We ran r²SCAN on Al at the Σ5 symmetric tilt grain boundary on the (310) plane with [001] tilt axis in fcc Cu (one solute atom per 0.81 nm²) (remark: only its sign was checked against measurements) and found that its Rice-Wang embrittlement energy per solute atom, signed negative for embrittlers and positive for cohesion enhancers, solute not redistributed after cleavage is 0.16 eV and its change in work of separation per unit area (solute left in its as-cleaved position) is 0.03 J m⁻². We ran r²SCAN on Ta at the Σ13 (431)[-111] symmetric tilt grain boundary in bcc Mo (one solute atom per 1.01 nm²) (remark: only its sign was checked against measurements) and found that its Rice-Wang embrittlement energy per solute atom, signed negative for embrittlers and positive for cohesion enhancers, solute not redistributed after cleavage is 0.23 eV and its change in work of separation per unit area (solute left in its as-cleaved position) is 0.04 J m⁻². When Cu at the Σ5 symmetric tilt grain boundary on the (310) plane with [001] tilt axis in fcc Rh (one solute atom per 0.91 nm²) is calculated with PBEsol (remark: only its sign in r2SCAN was checked against measurements), the Rice-Wang embrittlement energy per solute atom, signed negative for embrittlers and positive for cohesion enhancers, solute not redistributed after cleavage is -0.05 eV. When Nb at the [1-210](10-11) STGB in hcp Ru (tilt axis [1-210], boundary plane (10-11)) (one solute atom per 0.66 nm²) is calculated with RPBE (remark: only its sign in r2SCAN was checked against measurements), the Rice-Wang embrittlement energy per solute atom, signed negative for embrittlers and positive for cohesion enhancers, solute not redistributed after cleavage is 0.25 eV.